DFT results

With r²SCAN, we obtain for Li2EuGeS4 (I-42m) a density of 3.70 g/cm3, an energy relative to competing phases of -30 meV atom⁻¹ and an energy of cohesion of 4.04 eV atom⁻¹. Experiment gives it a density of 3.694 g/cm³ (tetragonal, 173 K, calculated from X-ray cell). With r²SCAN+U, we obtain for SrBeWO5 (C2/c) a density of 6.21 g/cm3 and an energy relative to competing phases of 133 meV atom⁻¹. Calculations on ScMgAlC2 (P3m1) with r²SCAN yield a density of 3.11 g/cm3 and an energy of cohesion of 5.20 eV atom⁻¹. With r²SCAN, we obtain for A15 Mo3Pt (Pm-3n) a density of 12.95 g/cm3, an energy relative to competing phases of 70 meV atom⁻¹, an energy of cohesion of 5.75 eV atom⁻¹ and a N(EF) of 0.94 per eV per atom. Calculations on Zr3Cu4Cd (P4/mmm) with r²SCAN yield a density of 7.90 g/cm3, an energy of cohesion of 4.31 eV atom⁻¹ and a N(EF) of 0.625 per eV per atom. With PBE, we obtain for Zr3O4 (I-43d) a density of 7.21 g/cm3, an energy relative to competing phases of 471 meV atom⁻¹, an energy of cohesion of 6.95 eV atom⁻¹ and a N(EF) of 0.42 per eV per atom. With r²SCAN+rVV10, we obtain for KBaBi (F-43m) a density of 4.45 g/cm3, an energy relative to competing phases of 72 meV atom⁻¹ and an energy of cohesion of 2.77 eV atom⁻¹. Calculations on 2H-NbS2 (P63/mmc) with optB86b-vdW yield a density of 4.59 g/cm3 and a N(EF) of 0.92 per eV per atom. When NbS2 (P63/mmc) is measured, the density is 4.41 g/cm³ (hexagonal). With r²SCAN, we obtain for orthorhombic LaTaO4 a density of 7.76 g/cm3, an energy relative to competing phases of -49 meV atom⁻¹ and an energy of cohesion of 7.39 eV atom⁻¹. Calculations on RbTl2WO3F3 (R3) with r²SCAN+rVV10 yield a density of 7.22 g/cm3 and an energy of cohesion of 4.84 eV atom⁻¹. With r²SCAN+rVV10, we obtain for Na3ScI2Br4 (P21/c) a density of 3.78 g/cm3, an energy relative to competing phases of 30 meV atom⁻¹ and an energy of cohesion of 3.34 eV atom⁻¹. Calculations on Ag3NSeO3 (R3c) with r²SCAN yield a density of 6.46 g/cm3, an energy relative to competing phases of 327 meV atom⁻¹ and an energy of cohesion of 3.15 eV atom⁻¹. Calculations on Na2RuO4 (P-62m) with r²SCAN yield a density of 3.89 g/cm3 and an energy of cohesion of 4.20 eV atom⁻¹. With r²SCAN+rVV10, we obtain for Pb2AlCl7 (Pmn21) a density of 4.02 g/cm3 and an energy of cohesion of 3.51 eV atom⁻¹. With r²SCAN+U, we obtain for TlVF3 (P63/mmc) a density of 6.32 g/cm3 and an energy relative to competing phases of 93 meV atom⁻¹. With r²SCAN, we obtain for NaCa2Ru3O9 (P-3c1) a density of 5.41 g/cm3, an energy relative to competing phases of 20 meV atom⁻¹, an energy of cohesion of 5.15 eV atom⁻¹ and a N(EF) of 0.17 per eV per atom. With r²SCAN, we obtain for BaTa2Se4 (Pmm2) (nonmagnetic calculation) a density of 7.71 g/cm3 and an energy of cohesion of 5.31 eV atom⁻¹. With r²SCAN, we obtain for NbMn4Al8 (I4/mmm) a density of 4.64 g/cm3, an energy relative to competing phases of 112 meV atom⁻¹, an energy of cohesion of 3.95 eV atom⁻¹ and a N(EF) of 0.55 per eV per atom. Calculations on ScNiAs (P63/mmc) (no spin) with r²SCAN yield a density of 6.25 g/cm3, an energy of cohesion of 4.91 eV atom⁻¹ and a N(EF) of 0.30 per eV per atom. Calculations on V5Ni4P4 (I4/m) with PBE yield a density of 6.59 g/cm3, an energy relative to competing phases of -24 meV atom⁻¹, an energy of cohesion of 5.37 eV atom⁻¹ and a N(EF) of 0.66 per eV per atom. Calculations on LiYbAs (P4/nmm) with r²SCAN yield a density of 7.03 g/cm3, an energy relative to competing phases of 29 meV atom⁻¹, an energy of cohesion of 3.34 eV atom⁻¹ and a N(EF) of 0.23 per eV per atom. Calculations on Sc3Ni3SbAs2 (P-62m) with PBE yield a density of 6.58 g/cm3, an energy relative to competing phases of 59 meV atom⁻¹, an energy of cohesion of 4.84 eV atom⁻¹ and a N(EF) of 0.29 per eV per atom. With r²SCAN+rVV10, we obtain for As2O3 (Cc) a density of 4.13 g/cm3 and an energy of cohesion of 4.20 eV atom⁻¹. As measured, As2O3 (phase not stated) has a density of 3.86 g/cm³ (printed as specific gravity). As measured, As2O3 (arsenolite, Fd-3m) has a cohesive energy of 4.1007 eV per atom (0 K). With PBE, we obtain for TlF (Cmcm) a density of 7.08 g/cm3, an energy relative to competing phases of 6 meV atom⁻¹ and an energy of cohesion of 3.31 eV atom⁻¹. In the lab, TlF (Pbcm) shows a density of 8.23 g/cm³ (277 K) and a cohesive energy of 582 kJ/mol (heats of formation). Calculations on CuNi2S4 (Fd-3m) with PBE yield a density of 4.65 g/cm3, an energy relative to competing phases of -6 meV atom⁻¹, an energy of cohesion of 3.93 eV atom⁻¹ and a N(EF) of 0.64 per eV per atom. In the lab, it shows a density of 4.76 g/cm³ (fletcherite). Calculations on CsTl4I5 (P4/mmm) with r²SCAN+rVV10 yield a density of 6.84 g/cm3, an energy relative to competing phases of 17 meV atom⁻¹ and an energy of cohesion of 2.67 eV atom⁻¹. Calculations on Li7SbO6 (R3) with r²SCAN yield a density of 3.44 g/cm3, an energy relative to competing phases of 23 meV atom⁻¹ and an energy of cohesion of 4.19 eV atom⁻¹. With r²SCAN+U, we obtain for LiPdCrF6 (P-31c) a density of 4.52 g/cm3 and an energy relative to competing phases of -16 meV atom⁻¹. With r²SCAN, we obtain for V2Re3Ru2Al3 (R-3m) (no spin) a density of 11.44 g/cm3, an energy of cohesion of 5.93 eV atom⁻¹ and a N(EF) of 0.72 per eV per atom. Calculations on BaTaS3 (P63/mmc) with r²SCAN yield a density of 5.82 g/cm3, an energy relative to competing phases of -20 meV atom⁻¹, an energy of cohesion of 5.50 eV atom⁻¹ and a N(EF) of 0.23 per eV per atom. In experiments on it, the density is 5.8 g/cm³ (hexagonal, BaVS3 type). Calculations on FeCrO3 (R-3) with r²SCAN yield a density of 5.26 g/cm3, an energy relative to competing phases of 10 meV atom⁻¹ and an energy of cohesion of 5.39 eV atom⁻¹. Measurements on FeCrO3 (R-3c) find a density of 5 g/cm³. Calculations on BeAl2O4 (P-3m1) with r²SCAN yield a density of 3.68 g/cm3, an energy relative to competing phases of 60 meV atom⁻¹ and an energy of cohesion of 6.36 eV atom⁻¹. In the lab, BeAl2O4 (Pnma) shows a density of 3.76 g/cm³.